First-principles data

* an intermediate of the gas-phase ligand exchange Zn(C2H5)2 + Al(CH3)3 → Zn(C2H5)(CH3) + Al(C2H5)(CH3)2, singlet, with both the old and the new bonds, off the path: ωB97X-D3(BJ) Al–C separation for the bond created by the reaction 2.12 angstrom, Mayer bond order of the Al–C bond formed in the reaction 0.56
* product complex of the gas-phase reaction Al(CH3CH(CH3)O)(CH3)2 + Si(OH)(OSiH3)3 → Al(CH3CH(CH3)O)(CH3)(OH) + Si(CH3)(OSiH3)3, singlet; second reactant: a molecular model of a lone silanol; surface modeled: silica: ωB97X-D3(BJ) Al-C internuclear distance for the bond broken in going from reactants to products 3.43 angstrom, Mayer bond order (MBO) of the Al–C bond cleaved during the reaction 0.03, Si-O internuclear distance for the bond broken in going from reactants to products 3.83 angstrom, Mayer bond order (MBO) of the Si–O bond cleaved during the reaction 0.00, Al–O separation for the bond created by the reaction 1.72 angstrom, Mayer bond order of the Al–O bond formed in the reaction 1.24
* gaseous Al(CH3O)(CH3)2: PBE0-D3(BJ) center-to-ligand Al-C distance 1.952 angstrom, center-to-ligand Al-O distance 1.697 angstrom, IAO atomic charge at the Al center 1.27 e, Q_Bader(Al), central atom 2.36 e
* gaseous AlH(CH3)Cl: PBE0-D3(BJ) center-to-ligand Al-C distance 1.936 angstrom, center-to-ligand Al-Cl distance 2.105 angstrom, center-to-ligand Al-H distance 1.577 angstrom, IAO atomic charge at the Al center 0.99 e, Q_Bader(Al), central atom 2.29 e
* homogeneous gas-phase protolytic reaction between Al(CH3)3 and HI producing Al(CH3)2I and CH4: ωB97X-D3(BJ) reacting Al-C bond length in reactant 1 1.96 angstrom, BO_Mayer(Al–C) of the reacting bond in reactant 1 1.05, q(Al) (Hirshfeld, reactant 1) 0.59 e, R_H–I (reacting bond in reactant 2) 1.61 angstrom, BO_Mayer(H–I) of the reacting bond in reactant 2 0.99
* Rh(CH2CHCH2)3 + AlH(CH3)2 → RhH(CH2CHCH2)2 + Al(CH2CHCH2)(CH3)2 TS (ligand exchange, gas phase), singlet path, step 1 of 2: ωB97X-D3(BJ) Al–C separation for the bond created by the reaction 2.16 angstrom, Mayer bond order of the Al–C bond formed in the reaction 0.61
* intermediate of the gas-phase ligand exchange Mo(CH2CHCH2)Cp(CO)2 + AlCl3 → MoCpCl(CO)2 + Al(CH2CHCH2)Cl2, singlet, with both the old and the new bonds: ωB97X-D3(BJ) Al–C separation for the bond created by the reaction 1.96 angstrom, Mayer bond order of the Al–C bond formed in the reaction 1.01
* an intermediate of the gas-phase ligand exchange Ir(CH2CHCHCH2)Cp + AlH3 → IrH(CH2CHCHCH2) + AlH2Cp, singlet, with both the old and the new bonds: ωB97X-D3(BJ) Al–C separation for the bond created by the reaction 2.01 angstrom, Mayer bond order of the Al–C bond formed in the reaction 1.09